Calculated properties

* HfTiSi4 [Amm2], (010) surface, 7.2 Å film: DFT (PBE) work function Φ 4.5 eV
* monoclinic NiRuSi2 [#4], (100) surface, 9.1 Å film: WC work function Φ 4.5 eV
* orthorhombic TiHf2C3 [#71], (001) surface, 9.6 Å film: DFT (PBE) work function Φ 2.8 eV
* orthorhombic osmium diboride, (100) surface, 7.2 Å film: DFT (r2SCAN) work function Φ 5.1 eV
* iridium (Ir), film, in (111) orientation,, about 11 Å thick: DFT (r2SCAN) work function Φ 5.6 eV
* SnCdTe2 [R-3m], (11-20) surface, 6.5 Å film: DFT-LDA work function Φ 4.8 eV
* orthorhombic In4AuPdSb4 [#21], (010) surface, 17.7 Å film: DFT (PBEsol) work function Φ 4.2 eV
* hexagonal iron palladium (FePd) [#194], (10-10) surface, 4.6 Å film: r²SCAN+rVV10 work function Φ 4.7 eV
* MgAgAs-type SnAuSc, (110) surface, 6.9 Å film: DFT (PBE) work function Φ 4.3 eV
* monoclinic Ni2CoFe2Mn [#10], (001) surface, 18.3 Å film: DFT (PBE) work function Φ 4.8 eV
* rhombohedral Bi2SnZn [#160], (11-20) surface, 9.2 Å film: DFT (PBEsol) work function Φ 4.2 eV
* Cr2In [I4/mmm], (110) surface, 10.6 Å film: DFT (PBEsol) work function Φ 4.7 eV
* monoclinic CoGe [C2/m], (100) surface, 5.7 Å film: DFT-LDA work function Φ 4.3 eV
* β-zirconium monosilicide, (010) surface, 19.8 Å film: DFT (PBEsol) work function Φ 3.2 eV
* trigonal Nb2CN [#156], (11-20) surface, 4.9 Å film: DFT (PBEsol) work function Φ 4.0 eV
* Ti2Zr2Te7Se, nanosheet: revPBE (remark: doubtful) work function Φ 4.7 eV